DFT results

delafossite CuInO2 by rSCAN => computed band gap 0.50 eV
trigonal ZrSn4S10 (P-3m1), -0.8% biaxial strain parallel to (0001) by HSE06@PBE => computed band gap 1.87 eV
orthorhombic Y3NbO7 (Cmmm) by HSE06@PBE => computed band gap 4.66 eV
trigonal TiS2 (P-3m1), using the TiSe2 cell parameters by rev-vdW-DF2 => computed band gap 0.23 eV [observed: unstrained TiS2 (CdI2 type, P-3m1): band gap 0.3 eV (single crystal)]